Q: What does r²SCAN, of the electrons alone give for triclinic cadmium aluminum chloride (CdAlCl<sub>4</sub>) (P-1, no. 2)?
A: The optical birefringence is 0.049 and the index of refraction is 1.743.

Task: estimate the r²SCAN, of the electrons alone, at long wavelengths result for NaTlRe2O8 (P-3m1).
Answer: optical birefringence 0.135 and index of refraction 1.646

Q: What does r²SCAN, of the electrons alone, at long wavelengths give for LuScW2N6 (R3)?
A: The optical birefringence is 0.481 and the index of refraction is 3.345.

Q: What does HSE06, of the electrons alone, at long wavelengths give for tetragonal BaC2 (I4/mmm)?
A: The optical birefringence is 0.120 and the index of refraction is 1.796.

Task: estimate the r²SCAN, of the electrons alone result for monoclinic potassium lanthanum palladium oxide (KLaPdO<sub>3</sub>) (C2/m, no. 12).
Answer: optical birefringence 0.518 and index of refraction 2.275

Task: estimate the r²SCAN, of the electrons alone, at long wavelengths result for trigonal lithium cadmium chloride (LiCd<sub>2</sub>Cl<sub>5</sub>) (P3m1, no. 156).
Answer: optical birefringence 0.120 and index of refraction 1.751

Q: What does r²SCAN, of the electrons alone, at long wavelengths give for hexagonal potassium tin arsenide (KSnAs) (P6<sub>3</sub>mc, no. 186)?
A: The optical birefringence is 0.666.

Task: estimate the r²SCAN, of the electrons alone result for rhombohedral cesium rubidium bismuth chloride (Cs<sub>2</sub>RbBiCl<sub>6</sub>) (R-3, no. 148).
Answer: optical birefringence 0.004 and index of refraction 1.659

Q: What does r²SCAN, of the electrons alone give for orthorhombic Br1 Cl3 La1 Tl1 (Pmc2<sub>1</sub>, no. 26)?
A: The optical birefringence is 0.013 and the index of refraction is 2.038.

Q: What does r²SCAN, of the electrons alone give for Pb2Fe(CN)6 (P-3)?
A: The optical birefringence is 0.102 and the index of refraction is 1.999.

Q: What does r²SCAN, of the electrons alone, at long wavelengths give for AlOCl (Pca21)?
A: The optical birefringence is 0.037 and the index of refraction is 1.593.

Task: estimate the r²SCAN, of the electrons alone, at long wavelengths result for HfS2 (P42/mnm).
Answer: optical birefringence 0.233 and index of refraction 3.066
As measured, HfS2 (P-3m1) has a refractive index of 2.49.

Task: estimate the r²SCAN, of the electrons alone, at long wavelengths result for rhombohedral B1 Be2 F2 Li1 O3 (R32, no. 155).
Answer: optical birefringence 0.093 and index of refraction 1.336

Task: estimate the r²SCAN, of the electrons alone result for alpha-Li<sub>3</sub>BN<sub>2</sub>.
Answer: optical birefringence 0.060 and index of refraction 1.911

Task: estimate the r²SCAN, of the electrons alone, at long wavelengths result for lucabindiite (KAs<sub>4</sub>O<sub>6</sub>Cl).
Answer: optical birefringence 0.297 and index of refraction 1.879

Q: What does r²SCAN, of the electrons alone, at long wavelengths give for orthorhombic magnesium copper phosphide (MgCuP) (Pnma, no. 62)?
A: The optical birefringence is 0.106 and the index of refraction is 3.640.

Task: estimate the r²SCAN, of the electrons alone result for monoclinic lithium tin oxide (Li<sub>2</sub>SnO<sub>2</sub>) (P2<sub>1</sub>/m, no. 11).
Answer: optical birefringence 0.488 and index of refraction 2.180

Task: estimate the r²SCAN, of the electrons alone, at long wavelengths result for tetragonal lithium titanium phosphide (Li<sub>2</sub>TiP<sub>2</sub>) (I-42d, no. 122).
Answer: optical birefringence 0.185 and index of refraction 3.177

Task: estimate the r²SCAN, of the electrons alone, at long wavelengths result for rhombohedral rhenium tin arsenide (Re<sub>3</sub>SnAs<sub>6</sub>) (R-3m, no. 166).
Answer: optical birefringence 0.011 and index of refraction 4.876

Task: estimate the r²SCAN, of the electrons alone, at long wavelengths result for tetragonal Cl1 Lu1 O1 (P4/nmm, no. 129).
Answer: optical birefringence 0.065 and index of refraction 2.031

Task: estimate the r²SCAN, of the electrons alone, at long wavelengths result for Mg9Se8I2 (P-4m2).
Answer: optical birefringence 0.013 and index of refraction 2.015

Task: estimate the r²SCAN, of the electrons alone, at long wavelengths result for trigonal Ge1 Na1 Sb1 Te3 (P3m1, no. 156).
Answer: optical birefringence 1.807 and index of refraction 4.540

Task: estimate the r²SCAN, of the electrons alone, at long wavelengths result for SnGe2Te3 (P3m1).
Answer: optical birefringence 0.618 and index of refraction 6.280

Q: What does r²SCAN, of the electrons alone, at long wavelengths give for matlockite-type BiOI?
A: The optical birefringence is 0.444 and the index of refraction is 2.640.

Q: What does HSE06, of the electrons alone, at long wavelengths give for orthorhombic C2 O4 Rb2 (Pbam, no. 55)?
A: The optical birefringence is 0.152 and the index of refraction is 1.513.

Q: What does r²SCAN, of the electrons alone, at long wavelengths give for monoclinic As1 P1 Ru1 (P2/m, no. 10)?
A: The optical birefringence is 0.617 and the index of refraction is 4.296.

Q: What does r²SCAN, of the electrons alone, at long wavelengths give for monoclinic As4 Br1 Na1 O6 (C2/m, no. 12)?
A: The optical birefringence is 0.342 and the index of refraction is 1.948.

Q: What does r²SCAN, of the electrons alone, at long wavelengths give for trigonal rubidium thallium sulfide (RbTlS) (P3m1, no. 156)?
A: The optical birefringence is 0.240.

Q: What does r²SCAN, of the electrons alone give for HfNI (P21/m)?
A: The optical birefringence is 0.613 and the index of refraction is 2.289.

Task: estimate the r²SCAN, of the electrons alone, at long wavelengths result for orthorhombic rubidium platinum telluride (Rb<sub>2</sub>PtTe<sub>2</sub>) (Immm, no. 71).
Answer: optical birefringence 1.062 and index of refraction 2.484

Q: What does r²SCAN, of the electrons alone, at long wavelengths give for monoclinic F5 K5 O6 Ti3 (P2<sub>1</sub>/m, no. 11)?
A: The optical birefringence is 0.173 and the index of refraction is 1.739.

Q: What does r²SCAN, of the electrons alone, at long wavelengths give for rhombohedral lithium cadmium phosphide (Li<sub>4</sub>CdP<sub>2</sub>) (R-3m, no. 166)?
A: The optical birefringence is 0.692 and the index of refraction is 2.483.